First-principles data

According to HSE06, CaCN<sub>2</sub> (calcium cyanamide) in P6<sub>3</sub>/mmc has a calculated band-gap energy of 4.80 eV.